Task: estimate the rev-vdW-DF2 result for Rb2KI2 (P4/nmm).
Answer: net moment 0.0 μB/atom

Q: What does DFT (r2SCAN) give for Pd2TiMg3 (#227)?
A: The net moment is 0.0 μB/atom.

Task: estimate the DFT-PBEsol result for the AlMn9Nb3Sc2(010) surface (#74).
Answer: surface energy 2.8 J/m2

Task: estimate the DFT (r2SCAN) result for CuCo2Ti8C8 (#139).
Answer: density 5.51 g/cm³, energy above competing phases 67 meV/atom, cohesive energy 6.64 eV/atom and states at Fermi level 0.14 per eV per atom

Task: estimate the DFT (r2SCAN) result for Ta2Mg2O5 (#2).
Answer: calculated band gap 0.4 eV

Task: estimate the r2SCAN+rVV10 result for the SnHgBaTe4(010) surface (#23).
Answer: surface energy 0.3 J/m2

Q: What does r2SCAN+U give for Sc2Fe2CoO7 (#186)?
A: The net moment is 0.0 μB/atom.

Task: estimate the r2SCAN+rVV10 result for ArSe2 (#148).
Answer: density 2.69 g/cm³, energy above competing phases 109 meV/atom and cohesive energy 1.73 eV/atom